Crystal; Case; Functional; Remark; Mean length of the stretching bonds [Å]
α-cristobalite SiO2(101) with 4.9 single silanols per nm²; "band of the Si-O stretch of OH bonded to Si (mixed with the bend of OH bonded to Si; the lower in wavenumber of 2 such; one mode per cell) at the reacting site after the step O-HfCl3* + H2O → O-HfCl2(OH)* + HCl (earlier: HfCl4 binds at O-H and loses Cl as HCl), 1.6 nm² cell"; rev-vdW-DF2; the product may have lower forms; 1.628